First-principles data

* Fr$_{2}$KCu$_{2}$Cl$_{6}$ (francium potassium copper chloride) [C2/m, #12]: r2SCAN+rVV10 magnetic moment 0.09 μB/atom
* ZnNiRhO$_{4}$ (zinc nickel rhodium oxide) [Imma, #74]: r2SCAN+U magnetic moment 0.14 μB/atom
* Y$_{6}$Co$_{2}$Ge (yttrium cobalt germanide) [Immm, #71]: r2SCAN meta-GGA magnetic moment 0.00 μB/atom
* BiNiIn2S6 [P21/m]: r2SCAN+rVV10 magnetic moment 0.00 μB/atom
* Ti$_{2}$MnGe$_{2}$ (titanium manganese germanide) [P4/mbm, #127]: r2SCAN meta-GGA magnetic moment 0.44 μB/atom
* intermetallic VCrRhPt [I$\bar{4}$m2, #119]: r2SCAN meta-GGA magnetic moment 0.00 μB/atom
* intermetallic La$_{6}$Ga$_{2}$Sn [Immm, #71]: r2SCAN meta-GGA magnetic moment 0.07 μB/atom
* intermetallic Zr$_{9}$Ir$_{7}$In$_{14}$ [Fm$\bar{3}$m, #225]: r2SCAN meta-GGA magnetic moment 0.01 μB/atom
* K2AcPuS4 [P2/m]: r2SCAN+rVV10 magnetic moment 0.62 μB/atom
* Sr$_{4}$MnP$_{4}$ (strontium manganese phosphide) [P4$_{2}$/nmc, #137]: r2SCAN+rVV10 magnetic moment 0.33 μB/atom
* intermetallic MoPt$_{3}$ [I4/mmm, #139]: r2SCAN meta-GGA magnetic moment 0.12 μB/atom
* La$_{2}$ScGe$_{2}$ (lanthanum scandium germanide) [P4/mbm, #127]: r2SCAN meta-GGA magnetic moment 0.11 μB/atom